{"formula": "(100) Sn₃Si₆C surface", "sg": "Imm2", "case": "7.8 Å film", "xc": "MS-B86bl", "density of states within about 0.2 eV of the Fermi energy [states/eV per atom]": 0.176}
{"formula": "(110) RuY₂Ca surface", "sg": "P4/mmm", "case": "4.8 Å film", "xc": "r²SCAN+rVV10", "density of states within about 0.2 eV of the Fermi energy [states/eV per atom]": 1.006}
{"formula": "(010) Al₃CuCoRh surface", "sg": "Amm2", "case": "4.1 Å film", "xc": "DFT-r2SCAN", "density of states within about 0.2 eV of the Fermi energy [states/eV per atom]": 0.564}
{"formula": "(101̄0) Al₆Au₃Sr₂ surface", "sg": "P6̄2m", "case": "20.6 Å film", "xc": "DFT-PBEsol", "density of states within about 0.2 eV of the Fermi energy [states/eV per atom]": 0.487}
{"formula": "(101̄0) Cu₅Au surface", "sg": "P6̄2m", "case": "3.9 Å film", "xc": "r²SCAN+SOC", "remark": "doubtful", "density of states within about 0.2 eV of the Fermi energy [states/eV per atom]": 0.327}
{"formula": "La4N2O", "sg": "R-3m", "case": "(11-20) surface, 7.2 Å film", "xc": "DFT-r2SCAN", "density of states within about 0.2 eV of the Fermi energy [states/eV per atom]": 0.748}
{"formula": "InBSb₂", "sg": "P3m1", "xc": "BEEF-vdW", "density of states within about 0.2 eV of the Fermi energy [states/eV per atom]": 0.279, "avg. Fermi velocity v_F [10⁵ m/s]": 4.182}
{"formula": "(010) YBa₂S₃ surface", "sg": "C2/m", "case": "18.9 Å film", "xc": "DFT-HSE06", "density of states within about 0.2 eV of the Fermi energy [states/eV per atom]": 0.283}